When Ba2TiS2Se2 (space group I4/mmm, tetragonal) is calculated with HSE06, the theoretical VBM–CBM gap is 0.51 eV.
We ran PBEsol+DMFT on MoRu2Si (space group P4/mmm, tetragonal) and found that its theoretical VBM–CBM gap is 0.00 eV.
When Sc2AlN3 (space group Immm, orthorhombic) is calculated with HSE06, the theoretical VBM–CBM gap is 1.56 eV.
When GeSi5 (space group Imm2, orthorhombic) is calculated with GW (G0W0@r²SCAN), the theoretical VBM–CBM gap is 1.19 eV.
When BaCo2Si2 (space group I4/mmm, tetragonal) is calculated with HSE06, the theoretical VBM–CBM gap is 0.00 eV.
We ran HSE06 on MgCd7SSe7 (space group P3m1, trigonal) (under biaxial strain of -0.5% in the (0001) plane) and found that its theoretical VBM–CBM gap is 1.67 eV.
We ran HSE06 on Al4PAs2Sb (space group R3m) (+2% uniaxial strain along [0001]) and found that its theoretical VBM–CBM gap is 0.97 eV.
When CdHgS2 (space group P3m1) is calculated with HSE06@PBE, the theoretical VBM–CBM gap is 1.14 eV.
We ran HSE12 on ScAsO4 (space group P21/c) and found that its theoretical VBM–CBM gap is 4.33 eV.
We ran r²SCAN+D3(BJ) on Zr2TiSSe5 (space group Cm, monoclinic) (at 0.5 GPa) and found that its theoretical VBM–CBM gap is 0.28 eV.
When Na2TaBiO6 (space group R3, rhombohedral) (at 4 GPa) is calculated with HSEsol, the theoretical VBM–CBM gap is 2.96 eV.
We ran GW (G0W0@r²SCAN) on MgCO3 (magnesium carbonate) (space group P321, trigonal) (uniaxial [0001] strain of -1%) and found that its theoretical VBM–CBM gap is 8.49 eV.
We ran rMGGAC on SrAgO2 (space group C2/m, monoclinic) (under uniaxial strain of +2.4% in the [001] direction, other dimensions fixed) and found that its theoretical VBM–CBM gap is 0.80 eV.
When ScInSe2 (space group P6_3/mmc, hexagonal) (under biaxial strain of -1% in the (0001) plane) is calculated with GW (G0W0@HSE06), the theoretical VBM–CBM gap is 0.53 eV.
When NbTiMo2 (space group Imm2) is calculated with HSE12s, the theoretical VBM–CBM gap is 0.00 eV.
We ran SCAN0 on CsCaP (space group P4/nmm, tetragonal) (under biaxial strain of +0.5% in the (001) plane) and found that its theoretical VBM–CBM gap is 3.15 eV.
We ran LDA on 1T-hafnium(IV) sulfide (at 4.5 GPa) (remark: doubtful: the gap is so narrow that the bands may be crossed or inverted) and found that its theoretical VBM–CBM gap is 0.08 eV. As measured, HfS2 (P-3m1) at ambient pressure has a band gap of 1.9 eV.
When La2Sc3In2N7 (space group R3m, rhombohedral) is calculated with RS-DDH+SOC, the theoretical VBM–CBM gap is 1.18 eV.
We ran EV93 on KAgTl2O2 (space group Cm, monoclinic) and found that its theoretical VBM–CBM gap is 0.89 eV.
When ScAgCr2O8 (space group I-4m2) is calculated with mBJ, the theoretical VBM–CBM gap is 1.05 eV.
We ran HSE06 on Pb4CdSTe4 (space group R3m) and found that its theoretical VBM–CBM gap is 0.86 eV.
We ran HSE06 on CdZn7S5Se3 (space group P3m1) and found that its theoretical VBM–CBM gap is 1.88 eV.
When Ta2HfW5 (space group Pmm2, orthorhombic) is calculated with HSE06, the theoretical VBM–CBM gap is 0.00 eV.
We ran DD-RSH-CAM on Bi2STeBr2 (space group P3m1) (on the lattice of Bi2STeCl2) and found that its theoretical VBM–CBM gap is 1.72 eV.